Relaxed structures from a DFT study of these cases, among others:
- the reaction OH(surface) + HF(g) → F(surface) + H2O(g) on AlN(10-10), with one OH on each top Al and one H on each top N, after replacing 1.1 OH per nm² by F
- the reaction OH(surface) + 1/2 F2(g) → F(surface) + 1/2 O2(g) + 1/2 H2(g) on AlN(10-10), with one OH on each top Al and one H on each top N, after replacing 1.1 OH per nm² by F
- the reaction OH(surface) + HF(g) → F(surface) + H2O(g) on AlN(10-10), with one OH on each top Al and one H on each top N, after replacing 2.2 OH per nm² by F
- the reaction OH(surface) + 1/2 F2(g) → F(surface) + 1/2 O2(g) + 1/2 H2(g) on AlN(10-10), with one OH on each top Al and one H on each top N, after replacing 2.2 OH per nm² by F
- the reaction OH(surface) + HF(g) → F(surface) + H2O(g) on AlN(10-10), with one OH on each top Al and one H on each top N, after replacing 4.3 OH per nm² by F
- the reaction OH(surface) + 1/2 F2(g) → F(surface) + 1/2 O2(g) + 1/2 H2(g) on AlN(10-10), with one OH on each top Al and one H on each top N, after replacing 4.3 OH per nm² by F
- the removal of one surface atom as AlF3(g) on AlN(10-10), with one OH on each top Al and one H on each top N, after replacing 4.3 OH per nm² by F
- the reaction OH(surface) + HF(g) → F(surface) + H2O(g) on AlN(10-10), with one OH on each top Al and one H on each top N, after replacing 6.5 OH per nm² by F

They can include metastable forms and reference structures, such as a clean host or a free molecule. Learned potentials proposed many of the starting structures, and made any amorphous part.

The surface at one coverage (Al48FH23N48O11), relaxed in r2SCAN+rVV10 with the first 66 atoms held:
131
Lattice="10.556 0 0 -4.6852 8.7729 0 0 0 33" pbc="T T F"
H 3.759 1.331 2
H 6.495 2.793 2.001
H -1.322 4.256 2
H 1.415 5.717 2.001
H 4.154 7.18 2
H -3.665 8.642 2.001
O 1.744 0.235 2.521
O 4.482 1.697 2.521
O 7.219 3.159 2.521
O -0.599 4.622 2.521
O 2.139 6.083 2.521
O 4.877 7.546 2.521
H 8.129 1.276 3.295
H 0.311 2.738 3.295
H 3.049 4.2 3.295
H 5.787 5.662 3.295
H -2.032 7.125 3.295
H 0.706 8.587 3.295
Al 1.777 6.558 4.15
Al 1.382 0.71 4.15
N 8.305 0.917 4.241
Al 4.12 2.172 4.15
N 0.487 2.38 4.241
Al 6.857 3.634 4.15
N 3.225 3.842 4.241
Al -0.961 5.096 4.15
N 5.963 5.304 4.241
N -1.856 6.766 4.241
Al 4.515 8.021 4.15
N 0.882 8.228 4.241
Al 6.636 0.75 5.088
N 3.014 0.944 5.072
Al -1.182 2.212 5.088
N 5.751 2.406 5.072
Al 1.556 3.675 5.088
N 8.489 3.868 5.072
Al 4.293 5.137 5.088
N 0.671 5.33 5.072
Al -3.525 6.599 5.088
N 3.409 6.792 5.072
Al -0.787 8.061 5.088
N -4.409 8.254 5.072
Al 0 -0.001 6.861
N 6.924 0.212 6.869
Al 2.738 1.462 6.861
N -0.894 1.675 6.868
Al 5.475 2.924 6.861
N 1.844 3.137 6.868
Al -2.343 4.386 6.861
N 4.582 4.599 6.869
Al 0.395 5.848 6.861
N -3.237 6.061 6.869
Al 3.133 7.31 6.861
N -0.499 7.523 6.869
Al 5.278 0.001 7.768
N 1.645 0.212 7.762
Al 8.015 1.463 7.768
N 4.383 1.675 7.762
Al 0.197 2.925 7.768
N 7.121 3.137 7.762
Al 2.935 4.387 7.768
N -0.697 4.599 7.762
Al 5.673 5.849 7.768
N 2.041 6.061 7.762
Al -2.145 7.311 7.768
N 4.778 7.523 7.762
Al 1.368 0.732 9.551
N 8.291 0.943 9.561
Al 4.107 2.194 9.553
N 0.476 2.407 9.556
Al 6.843 3.655 9.553
N 3.214 3.869 9.557
Al -0.975 5.118 9.552
N 5.949 5.329 9.558
Al 1.764 6.581 9.553
N -1.87 6.791 9.556
Al 4.501 8.042 9.553
N 0.871 8.256 9.561
N -4.408 8.253 10.45
Al 6.649 0.73 10.467
N 3.014 0.944 10.452
Al -1.17 2.195 10.456
N 5.753 2.403 10.457
Al 1.568 3.655 10.457
N -2.067 3.868 10.451
Al 4.304 5.117 10.46
N 0.673 5.33 10.453
Al 7.041 6.578 10.459
N 3.407 6.793 10.457
Al -0.78 8.041 10.452
Al -0.011 0.021 12.23
Al 2.725 1.484 12.231
N -0.888 1.68 12.236
Al 5.467 2.945 12.238
N 1.847 3.141 12.243
Al 8.201 4.403 12.233
N 4.58 4.6 12.248
Al 0.382 5.867 12.233
N 7.317 6.058 12.246
Al 3.127 7.33 12.24
N -0.506 7.521 12.237
N 6.923 0.211 12.268
N 1.661 0.188 13.077
N 4.397 1.647 13.086
N 7.137 3.108 13.083
N -0.683 4.573 13.079
N 2.05 6.042 13.091
N 4.796 7.498 13.08
Al 0.59 8.752 13.147
Al 8.042 1.442 13.184
Al 0.211 2.902 13.166
Al 2.946 4.364 13.169
Al 5.682 5.827 13.173
Al -2.141 7.286 13.166
H 1.456 0.536 14.022
H 4.198 1.994 14.032
H 6.939 3.454 14.03
H -0.884 4.912 14.027
H 4.595 7.864 14.02
H 1.881 6.355 14.052
F 0.703 8.21 14.733
O 8.356 0.896 14.786
O 0.439 2.351 14.794
O 3.134 3.801 14.797
O 5.86 5.244 14.796
O -1.981 6.702 14.792
H 9.08 1.311 15.268
H 1.157 2.754 15.295
H 3.842 4.194 15.32
H 6.555 5.643 15.33
H -1.344 7.117 15.378

The surface at one coverage (Al48F2H22N48O10), relaxed in r2SCAN+rVV10 with the first 66 atoms held:
130
Lattice="10.556 0 0 -4.6852 8.7729 0 0 0 33" pbc="T T F"
H 3.759 1.331 2
H 6.495 2.793 2.001
H -1.322 4.256 2
H 1.415 5.717 2.001
H 4.154 7.18 2
H -3.665 8.642 2.001
O 1.744 0.235 2.521
O 4.482 1.697 2.521
O 7.219 3.159 2.521
O -0.599 4.622 2.521
O 2.139 6.083 2.521
O 4.877 7.546 2.521
H 8.129 1.276 3.295
H 0.311 2.738 3.295
H 3.049 4.2 3.295
H 5.787 5.662 3.295
H -2.032 7.125 3.295
H 0.706 8.587 3.295
Al 1.777 6.558 4.15
Al 1.382 0.71 4.15
N 8.305 0.917 4.241
Al 4.12 2.172 4.15
N 0.487 2.38 4.241
Al 6.857 3.634 4.15
N 3.225 3.842 4.241
Al -0.961 5.096 4.15
N 5.963 5.304 4.241
N -1.856 6.766 4.241
Al 4.515 8.021 4.15
N 0.882 8.228 4.241
Al 6.636 0.75 5.088
N 3.014 0.944 5.072
Al -1.182 2.212 5.088
N 5.751 2.406 5.072
Al 1.556 3.675 5.088
N 8.489 3.868 5.072
Al 4.293 5.137 5.088
N 0.671 5.33 5.072
Al -3.525 6.599 5.088
N 3.409 6.792 5.072
Al -0.787 8.061 5.088
N -4.409 8.254 5.072
Al 0 -0.001 6.861
N 6.924 0.212 6.869
Al 2.738 1.462 6.861
N -0.894 1.675 6.868
Al 5.475 2.924 6.861
N 1.844 3.137 6.868
Al -2.343 4.386 6.861
N 4.582 4.599 6.869
Al 0.395 5.848 6.861
N -3.237 6.061 6.869
Al 3.133 7.31 6.861
N -0.499 7.523 6.869
Al 5.278 0.001 7.768
N 1.645 0.212 7.762
Al 8.015 1.463 7.768
N 4.383 1.675 7.762
Al 0.197 2.925 7.768
N 7.121 3.137 7.762
Al 2.935 4.387 7.768
N -0.697 4.599 7.762
Al 5.673 5.849 7.768
N 2.041 6.061 7.762
Al -2.145 7.311 7.768
N 4.778 7.523 7.762
Al 1.368 0.73 9.553
N 8.293 0.944 9.557
Al 4.106 2.194 9.553
N 0.472 2.403 9.556
Al 6.844 3.656 9.554
N 3.211 3.867 9.557
Al -0.975 5.118 9.553
N 5.951 5.331 9.562
Al 1.763 6.581 9.552
N -1.868 6.792 9.558
Al 4.502 8.042 9.554
N 0.872 8.256 9.555
Al 6.648 0.731 10.457
N 3.015 0.945 10.453
Al 9.384 2.192 10.461
N 5.752 2.406 10.457
Al 1.562 3.653 10.453
N 8.489 3.868 10.456
Al 4.302 5.116 10.455
N 0.673 5.33 10.45
Al -3.51 6.58 10.465
N 3.41 6.792 10.455
Al -0.774 8.044 10.454
N -4.408 8.253 10.457
Al -0.009 0.018 12.24
N 6.926 0.217 12.243
Al 2.724 1.477 12.235
N 9.66 1.673 12.247
Al 5.467 2.943 12.239
N 1.836 3.131 12.237
Al -2.349 4.407 12.239
N 4.574 4.595 12.246
Al 0.382 5.873 12.231
Al 3.122 7.333 12.236
N -0.491 7.532 12.233
N -3.233 6.063 12.258
N 1.661 0.183 13.085
N 4.393 1.656 13.09
N 7.134 3.118 13.091
Al 2.932 4.365 13.14
N -0.678 4.575 13.08
N 2.055 6.034 13.083
N 4.793 7.492 13.089
Al 8.026 1.44 13.171
Al 0.202 2.902 13.171
Al 5.682 5.828 13.154
Al -2.117 7.289 13.184
Al 0.607 8.751 13.165
H 1.463 0.524 14.034
H 6.96 3.443 14.048
H -0.885 4.945 14.019
H 1.857 6.381 14.03
H 4.596 7.837 14.036
H 4.223 1.965 14.052
F 3.071 3.83 14.726
F 5.895 5.29 14.719
O 8.2 0.859 14.794
O 0.357 2.305 14.79
O -1.781 6.747 14.781
O 0.831 8.2 14.792
H 8.896 1.253 15.331
H -1.054 7.166 15.255
H 1.55 8.597 15.297
H 0.965 2.723 15.404

The surface at one coverage (Al48F4H20N48O8), relaxed in r2SCAN+rVV10 with the first 66 atoms held:
128
Lattice="10.556 0 0 -4.6852 8.7729 0 0 0 33" pbc="T T F"
H 3.759 1.331 2
H 6.495 2.793 2.001
H -1.322 4.256 2
H 1.415 5.717 2.001
H 4.154 7.18 2
H -3.665 8.642 2.001
O 1.744 0.235 2.521
O 4.482 1.697 2.521
O 7.219 3.159 2.521
O -0.599 4.622 2.521
O 2.139 6.083 2.521
O 4.877 7.546 2.521
H 8.129 1.276 3.295
H 0.311 2.738 3.295
H 3.049 4.2 3.295
H 5.787 5.662 3.295
H -2.032 7.125 3.295
H 0.706 8.587 3.295
Al 1.777 6.558 4.15
Al 1.382 0.71 4.15
N 8.305 0.917 4.241
Al 4.12 2.172 4.15
N 0.487 2.38 4.241
Al 6.857 3.634 4.15
N 3.225 3.842 4.241
Al -0.961 5.096 4.15
N 5.963 5.304 4.241
N -1.856 6.766 4.241
Al 4.515 8.021 4.15
N 0.882 8.228 4.241
Al 6.636 0.75 5.088
N 3.014 0.944 5.072
Al -1.182 2.212 5.088
N 5.751 2.406 5.072
Al 1.556 3.675 5.088
N 8.489 3.868 5.072
Al 4.293 5.137 5.088
N 0.671 5.33 5.072
Al -3.525 6.599 5.088
N 3.409 6.792 5.072
Al -0.787 8.061 5.088
N -4.409 8.254 5.072
Al 0 -0.001 6.861
N 6.924 0.212 6.869
Al 2.738 1.462 6.861
N -0.894 1.675 6.868
Al 5.475 2.924 6.861
N 1.844 3.137 6.868
Al -2.343 4.386 6.861
N 4.582 4.599 6.869
Al 0.395 5.848 6.861
N -3.237 6.061 6.869
Al 3.133 7.31 6.861
N -0.499 7.523 6.869
Al 5.278 0.001 7.768
N 1.645 0.212 7.762
Al 8.015 1.463 7.768
N 4.383 1.675 7.762
Al 0.197 2.925 7.768
N 7.121 3.137 7.762
Al 2.935 4.387 7.768
N -0.697 4.599 7.762
Al 5.673 5.849 7.768
N 2.041 6.061 7.762
Al -2.145 7.311 7.768
N 4.778 7.523 7.762
Al 1.369 0.731 9.555
N 8.293 0.943 9.552
Al 4.106 2.192 9.555
N 0.474 2.405 9.556
Al 6.844 3.656 9.554
N 3.21 3.866 9.558
Al -0.974 5.119 9.554
N 5.95 5.33 9.555
Al 1.764 6.58 9.555
N -1.865 6.794 9.558
Al 4.501 8.042 9.553
N 0.87 8.254 9.557
Al 6.649 0.732 10.456
N 3.014 0.943 10.462
Al 9.382 2.191 10.451
N 5.752 2.406 10.455
Al 1.565 3.653 10.457
N -2.066 3.868 10.457
Al 4.303 5.116 10.453
N 0.671 5.329 10.46
Al -3.514 6.58 10.451
N 3.41 6.791 10.454
Al -0.771 8.042 10.463
N -4.408 8.255 10.457
Al 10.542 0.018 12.241
N 6.932 0.219 12.233
Al 2.731 1.478 12.248
N 9.659 1.674 12.234
Al 5.466 2.94 12.24
N 1.837 3.131 12.248
Al -2.354 4.409 12.239
N 4.579 4.595 12.237
Al 0.389 5.872 12.245
N -3.238 6.063 12.234
Al 3.12 7.332 12.238
N -0.494 7.527 12.253
N 1.657 0.187 13.101
N 4.399 1.651 13.096
Al 0.196 2.905 13.142
N 7.135 3.118 13.09
N -0.684 4.577 13.096
Al 5.682 5.826 13.145
N 2.06 6.029 13.088
N 4.794 7.491 13.088
Al 8.026 1.44 13.167
Al 2.945 4.367 13.152
Al -2.135 7.289 13.151
Al 0.62 8.75 13.186
H 6.955 3.442 14.047
H 1.859 6.396 14.03
H 4.597 7.83 14.038
H 1.491 0.496 14.065
H 4.227 1.975 14.054
H -0.857 4.904 14.054
F 0.344 2.367 14.723
F 3.193 3.827 14.71
F 5.946 5.3 14.704
F -1.898 6.757 14.71
O 8.224 0.861 14.784
O 0.941 8.187 14.773
H 1.655 8.601 15.27
H 8.848 1.277 15.384

The surface at one coverage (Al48F6H18N48O6), relaxed in r2SCAN+rVV10 with the first 66 atoms held:
126
Lattice="10.556 0 0 -4.6852 8.7729 0 0 0 33" pbc="T T F"
H 3.759 1.331 2
H 6.495 2.793 2.001
H -1.322 4.256 2
H 1.415 5.717 2.001
H 4.154 7.18 2
H -3.665 8.642 2.001
O 1.744 0.235 2.521
O 4.482 1.697 2.521
O 7.219 3.159 2.521
O -0.599 4.622 2.521
O 2.139 6.083 2.521
O 4.877 7.546 2.521
H 8.129 1.276 3.295
H 0.311 2.738 3.295
H 3.049 4.2 3.295
H 5.787 5.662 3.295
H -2.032 7.125 3.295
H 0.706 8.587 3.295
Al 1.777 6.558 4.15
Al 1.382 0.71 4.15
N 8.305 0.917 4.241
Al 4.12 2.172 4.15
N 0.487 2.38 4.241
Al 6.857 3.634 4.15
N 3.225 3.842 4.241
Al -0.961 5.096 4.15
N 5.963 5.304 4.241
N -1.856 6.766 4.241
Al 4.515 8.021 4.15
N 0.882 8.228 4.241
Al 6.636 0.75 5.088
N 3.014 0.944 5.072
Al -1.182 2.212 5.088
N 5.751 2.406 5.072
Al 1.556 3.675 5.088
N 8.489 3.868 5.072
Al 4.293 5.137 5.088
N 0.671 5.33 5.072
Al -3.525 6.599 5.088
N 3.409 6.792 5.072
Al -0.787 8.061 5.088
N -4.409 8.254 5.072
Al 0 -0.001 6.861
N 6.924 0.212 6.869
Al 2.738 1.462 6.861
N -0.894 1.675 6.868
Al 5.475 2.924 6.861
N 1.844 3.137 6.868
Al -2.343 4.386 6.861
N 4.582 4.599 6.869
Al 0.395 5.848 6.861
N -3.237 6.061 6.869
Al 3.133 7.31 6.861
N -0.499 7.523 6.869
Al 5.278 0.001 7.768
N 1.645 0.212 7.762
Al 8.015 1.463 7.768
N 4.383 1.675 7.762
Al 0.197 2.925 7.768
N 7.121 3.137 7.762
Al 2.935 4.387 7.768
N -0.697 4.599 7.762
Al 5.673 5.849 7.768
N 2.041 6.061 7.762
Al -2.145 7.311 7.768
N 4.778 7.523 7.762
Al 1.369 0.73 9.556
N 8.293 0.942 9.555
Al 4.107 2.192 9.556
N 0.475 2.405 9.554
Al 6.845 3.655 9.556
N 3.213 3.867 9.554
Al -0.974 5.117 9.556
N 5.951 5.329 9.555
Al 1.764 6.579 9.556
N -1.868 6.791 9.555
Al 4.502 8.041 9.556
N 0.87 8.253 9.554
Al 6.648 0.729 10.453
N 3.015 0.942 10.46
Al -1.17 2.191 10.453
N 5.753 2.404 10.461
Al 1.567 3.653 10.453
N -2.065 3.866 10.461
Al 4.305 5.116 10.453
N 0.673 5.329 10.46
Al -3.513 6.578 10.453
N 3.41 6.791 10.46
Al -0.775 8.04 10.453
N -4.408 8.253 10.46
Al -0.009 0.017 12.247
N 6.925 0.21 12.235
Al 2.728 1.479 12.247
N -0.893 1.672 12.235
Al 5.466 2.941 12.247
N 1.845 3.134 12.235
Al -2.352 4.404 12.247
N 4.582 4.596 12.235
Al 0.386 5.866 12.247
N -3.236 6.059 12.235
Al 3.124 7.328 12.247
N -0.498 7.521 12.235
N 1.661 0.184 13.1
Al 8.028 1.439 13.148
N 4.399 1.646 13.1
Al 0.21 2.901 13.148
N 7.137 3.108 13.1
Al 2.948 4.363 13.148
N -0.682 4.57 13.1
Al 5.685 5.825 13.148
N 2.056 6.032 13.1
Al -2.133 7.288 13.148
N 4.794 7.494 13.1
Al 0.605 8.75 13.148
H 1.491 0.502 14.061
H 4.228 1.965 14.061
H 6.966 3.426 14.061
H -0.852 4.889 14.061
H 1.886 6.351 14.061
H 4.624 7.813 14.061
F 8.309 0.912 14.699
F 0.491 2.374 14.699
F 3.229 3.836 14.699
F 5.967 5.298 14.7
F -1.851 6.76 14.699
F 0.887 8.222 14.699
